Calculated properties

[r²SCAN ΔSCF on r²SCAN+rVV10 geometries] Mo(110) (clean surface), surface Mo atom (bonded to 10 Mo, and to Cl and Mo of the adsorbate; 0.1 Å above the adsorbate-free surface's top heavy atom) beside the adsorbed product of the step MoO2Cl* → MoO2* + Cl* (earlier: MoO2Cl2 dissociates at its bond to Cl), at a coverage of 0.89/nm² (remark: its lab check passed, but had no case like this; the product may have lower forms): Mo 3d5/2 core-level binding energy (CLBE, Fermi-level reference, aligned to one measured peak) = 227.85 eV, molybdenum 3d5/2 core-electron binding energy shift (ΔCEBE) from the same level in the substrate = -0.05 eV, Mo 3d5/2 XPS shift due to initial-state effects, measured from the substrate's own peak = 0.07 eV, final-state contribution to the Mo 3d5/2 core-level shift relative to the substrate peak = -0.12 eV